Simulation summary

formula & method & remark & segregation energy relative to the most stable site in bulk Ru (negative = favourable) [eV] \\
\hline
Sb diffusion along the symmetric tilt grain boundary of hcp Ru with boundary plane (10-12) and tilt axis [1-210] & PBEsol & the same calculation in r2SCAN missed its lab check & -0.42 \\